Calculated properties

Compound & Symmetry & Case & Functional & Remark & Result \\
\hline
InCd2Ag4Pd & R-3m & at 3 GPa & PBE & - & DOS near E_F (about ±0.2 eV) 0.283 states/eV per atom \\
ordered Mg0.5Zn0.5 & P-6m2 & (0001) biaxial strain, ε = +0.75% & PET-MAD-S 1.6 (machine-learned potential) & - & lowest optical phonon frequency at Γ (imaginary shown as negative) 140.6 cm^-1 \\
ScGaN2 & R-3m & - & MACE-MPA-0 (machine-learned potential) & - & polycrystalline shear modulus in the Voigt-Reuss-Hill approximation 93.85 GPa; VRH Young's modulus 242.6 GPa; elastic modulus C11 379.3 GPa; elastic modulus C12 140.7 GPa; elastic modulus C13 84.87 GPa; elastic modulus C33 378.0 GPa \\
ZnPbSe2 & R-3m & (0001) biaxial strain, ε = -1.2% & SevenNet-l3i5 (machine-learned potential) & without LO-TO splitting & highest Γ-point phonon frequency 149 cm^-1 \\
NaLaHf2O6 & P4/mmm & - & PBEsol & - & volume 13.5 Å3/atom \\
Li13Ge5 & P-3m1 & - & PET-OMAD-S (machine-learned potential) & - & enthalpy of formation -0.38 eV per atom \\
Ni3Pd3FeMn & Amm2 & under uniaxial strain of +1.5% in the [010] direction & PBE & - & first-shell Mn bond distance (max.) 2.733 Å; average Poisson strain -0.520 % \\
LiMgAs & F-43m & +1.5% uniaxial strain along [001], other dimensions held & PBE & - & static ε_r 13.2 \\
ordered InP0.5As0.5 & P-4m2 & at 4 GPa & PBE & - & volume change -6.309 % \\
aluminum orthotantalate & Cmc21 & (001) biaxial strain, ε = -0.75% & PBEsol & - & strain-induced change in total energy 1.272 meV/atom; half-trace of the in-plane stress tensor (compression negative) -2.279 GPa \\
α-PbO2-type titanium(IV) oxide & - & - & PBE & - & first-shell Ti bond distance (max.) 2.124 Å \\
Nb2CO & R-3m & - & PBEsol & - & enthalpy of formation -1.27 eV per atom \\